Calculated properties

Ba3In2O6 [I4/mmm], -2.4% biaxial strain in the (001) plane by PBEsol (remark: doubtful) → reflectance R at λ = 589 nm 14.68 %, n(589 nm) 2.158
Ta2MoS4Se2 [P-6m2, No. 187], (0001) biaxial strain, ε = -1.5% by rev-vdW-DF2 → reflectance R at λ = 589 nm 36.10 %, n(589 nm) 3.909, Im(ñ) at 589 nm 0.610, n(193 nm) 1.999, Im(ñ) at 193 nm 2.155
NbAg [P4/mmm] by LDA → reflectance R at λ = 589 nm 58.97 %, n(589 nm) 2.390, Im(ñ) at 589 nm 3.436, n(193 nm) 1.350, Im(ñ) at 193 nm 1.829
ScB4N5 [Imm2, No. 44] by r2SCAN → reflectance R at λ = 589 nm 18.07 %, n(589 nm) 2.473, Im(ñ) at 589 nm 0.117, n(193 nm) 3.016, Im(ñ) at 193 nm 0.960
ordered Hf0.5Zr0.5SiO4 [P-42m, No. 111], using the HfZrTi2O8 cell parameters by HSE06 → reflectance R at λ = 589 nm 12.61 %, n(589 nm) 2.102, Im(ñ) at 589 nm 0.000, n(193 nm) 2.443, Im(ñ) at 193 nm 0.219
W6NiGa [Pm-3] by r2SCAN → reflectance R at λ = 589 nm 58.73 %, n(589 nm) 3.872, n(193 nm) 1.922
ScB3N4 [Amm2, No. 38], Ima2 ordered phase by r2SCAN → reflectance R at λ = 589 nm 19.13 %, n(589 nm) 2.552, Im(ñ) at 589 nm 0.078, n(193 nm) 2.421
Ta-Rh compound TaRh [Pm-3m, No. 221] by PBEsol (remark: doubtful: two programs disagree under PBEsol) → reflectance R at λ = 589 nm 39.30 %, Im(ñ) at 589 nm 1.955, n(193 nm) 1.258, Im(ñ) at 193 nm 2.782
Mo-Rh-Co compound MoRh2Co [Cmcm, No. 63] by PBEsol → reflectance R at λ = 589 nm 68.10 %, n(589 nm) 5.192, Im(ñ) at 589 nm 5.174, n(193 nm) 0.918, Im(ñ) at 193 nm 2.564
ordered Ba0.5Sr0.5O2 [C2/m, No. 12], pressure: 4 GPa by sX-LDA → reflectance R at λ = 589 nm 9.412 %, n(589 nm) 1.885, Im(ñ) at 589 nm 0.000, n(193 nm) 2.112, Im(ñ) at 193 nm 0.062
titanium gallium silicide Ti6GaSi [P-6m2, No. 187] by WC → reflectance R at λ = 589 nm 59.30 %, n(589 nm) 3.272, Im(ñ) at 589 nm 3.729, n(193 nm) 1.484, Im(ñ) at 193 nm 2.591
Nb-W-Mo compound Nb3W4Mo [P4/mmm, No. 123], ε_[110] = -3%, uniaxial by PBEsol → reflectance R at λ = 589 nm 59.40 %, n(193 nm) 1.013, Im(ñ) at 193 nm 3.234
hafnium zirconium molybdenum selenide HfZrMoSe6 [R3, No. 146] by LDA (remark: doubtful) → reflectance R at λ = 589 nm 34.92 %, n(589 nm) 2.465, Im(ñ) at 589 nm 1.773, n(193 nm) 1.976, Im(ñ) at 193 nm 2.188
YbFCl [P4/nmm], at 3 GPa by Hartree-Fock → reflectance R at λ = 589 nm 4.473 %, n(589 nm) 1.536, Im(ñ) at 589 nm 0.000, n(193 nm) 1.576, Im(ñ) at 193 nm 0.000
Ag2Ni [P-3m1] by r2SCAN (remark: doubtful: two programs disagree under PBEsol) → reflectance R at λ = 589 nm 61.62 %, Im(ñ) at 589 nm 3.698
Ca-Au-Bi compound CaAuBi [P63mc, No. 186] by PBEsol → reflectance R at λ = 589 nm 54.56 %, n(589 nm) 4.547, Im(ñ) at 589 nm 3.042, n(193 nm) 1.089, Im(ñ) at 193 nm 2.098
CsICl6 [R-3, No. 148], (0001) biaxial strain, ε = -4.5% by PBEsol (remark: doubtful: two programs disagree under PBEsol) → reflectance R at λ = 589 nm 26.52 %
Y-Zn compound Y2Zn17 [R-3m, No. 166], (0001) plane strained biaxially by +2.4%, remaining dimensions unchanged by r2SCAN → reflectance R at λ = 589 nm 64.00 %, n(589 nm) 4.097, Im(ñ) at 589 nm 4.421, n(193 nm) 0.423, Im(ñ) at 193 nm 2.094
titanium cobalt silicide TiCoSi [Pnma, No. 62], ε_[100] = +1%, uniaxial by PBEsol → reflectance R at λ = 589 nm 56.90 %, n(589 nm) 3.642, Im(ñ) at 589 nm 3.500, n(193 nm) 1.769, Im(ñ) at 193 nm 1.828
L12 PtNi3 [Pm-3m], +3.6% shear strain between [110] and [001] by r2SCAN → reflectance R at λ = 589 nm 69.26 %, n(589 nm) 2.500, Im(ñ) at 589 nm 4.503, n(193 nm) 1.339, Im(ñ) at 193 nm 1.660
Hf-Ru compound Hf2Ru [I4/mmm, No. 139], using the Nb2Ru cell parameters by AM05 → reflectance R at λ = 589 nm 48.71 %, n(589 nm) 4.066, Im(ñ) at 589 nm 2.459, n(193 nm) 1.743, Im(ñ) at 193 nm 2.389
Nb-Co-Pt compound Nb6CoPt [Pm-3, No. 200] by mTASK → reflectance R at λ = 589 nm 65.34 %, n(589 nm) 3.474, Im(ñ) at 589 nm 4.480, n(193 nm) 1.693, Im(ñ) at 193 nm 2.728
Ni-Pt compound NiPt [Amm2, No. 38] by r2SCAN → reflectance R at λ = 589 nm 67.73 %, n(589 nm) 2.581, Im(ñ) at 589 nm 4.379, n(193 nm) 1.287, Im(ñ) at 193 nm 1.609
BaSr3O8 [Pmm2], +1.12% shear strain between [001] and [100] by r2SCAN → reflectance R at λ = 589 nm 7.189 %, n(589 nm) 1.733, Im(ñ) at 589 nm 0.000, n(193 nm) 1.974, Im(ñ) at 193 nm 0.147
orthorhombic germanium telluride, pressure: 2 GPa by r²SCAN+rVV10 (remark: doubtful: the k-mesh, or the interpolation on it, may be too coarse) → reflectance R at λ = 589 nm 77.12 %, n(589 nm) 3.494, Im(ñ) at 589 nm 6.395; vs measured: GeTe (R3m) at ambient pressure: refractive index = 6
titanium platinum boride Ti2Pt6B [Fm-3m, No. 225] by r2SCAN → reflectance R at λ = 589 nm 59.37 %, n(589 nm) 4.347, Im(ñ) at 589 nm 3.769, n(193 nm) 1.507, Im(ñ) at 193 nm 1.878
ordered Hg0.75Zn0.25S0.5Se0.5 [Cmm2, No. 35] by HSE06 → reflectance R at λ = 589 nm 24.72 %, n(589 nm) 2.919, Im(ñ) at 589 nm 0.389, n(193 nm) 2.223, Im(ñ) at 193 nm 1.607
Au-In-Sn compound Au6InSn [Cmmm, No. 65], sheared by +2.25% between the [100] and [010] axes by r2SCAN → reflectance R at λ = 589 nm 73.77 %, n(589 nm) 1.719, Im(ñ) at 589 nm 4.338, Im(ñ) at 193 nm 1.759
CaCu4SbAs [Cmmm, No. 65], pressure: 3 GPa by PBEsol → reflectance R at λ = 589 nm 54.92 %, n(589 nm) 3.161, Im(ñ) at 589 nm 3.276, n(193 nm) 1.507, Im(ñ) at 193 nm 2.045
simple cubic phosphorus by mTASK (remark: doubtful: the k-mesh, or the interpolation on it, may be too coarse) → reflectance R at λ = 589 nm 87.00 %, n(589 nm) 1.044, Im(ñ) at 589 nm 5.287, n(193 nm) 2.143, Im(ñ) at 193 nm 2.014; vs measured: P (white, I-43m): refractive index = 2.144 (at 589 nm, 298 K)
Pd-Au-Sn compound Pd2AuSn [Pmmm, No. 47] by r2SCAN → reflectance R at λ = 589 nm 59.23 %, n(589 nm) 2.615, Im(ñ) at 589 nm 3.548, Im(ñ) at 193 nm 1.862
SrPbZnSb2 [Cmc21] by PBEsol → reflectance R at λ = 589 nm 56.96 %, n(589 nm) 4.577, Im(ñ) at 589 nm 3.381, n(193 nm) 0.568, Im(ñ) at 193 nm 1.982